Simulation summary

β-Li3AsO4, under biaxial strain of +0.5% in the (001) plane | PBE | volume 11 Å³/atom